monoclinic WO3 [P21/c], -2.4% uniaxial strain along [100], other dimensions held by DFT-PBE -> E_strain 2.112 meV/atom, σ (uniaxial, tension positive) -1.727 GPa
BaO6SrTi2 [Amm2], at p = 4 GPa by rigid-ion Morse (force field) -> atomic volume 12.2 Å³/atom
TaCrN2 [Imm2] by DFT-r2SCAN -> heat of formation -0.88 eV atom⁻¹
AlAs3Ga2 [Imm2], under uniaxial strain of +1.6% in the [010] direction by DFT-PBE (remark: doubtful) -> static dielectric constant 16.1